Simulation summary

Task: estimate the PBEsol result for the point defect Ru_Sn in stannic sulfide (I41/amd, tetragonal) (1 in 8) (remark: doubtful: the moment doesn't fit the electron count, so bands are partly filled on this k-mesh).
Answer: total spin magnetic moment of the cell 1.324 μ_B and largest on-site spin moment 0.639 μ_B